BaMoO4 (space group P21/m) by r²SCAN => stiffness matrix element C11 56.4 GPa, stiffness matrix element C12 43.6 GPa, stiffness matrix element C13 29.7 GPa, stiffness matrix element C22 78.3 GPa, stiffness matrix element C23 20.5 GPa, stiffness matrix element C33 66.8 GPa
Mg2CuZn3 (space group R-3m) by r²SCAN => bulk modulus 85 GPa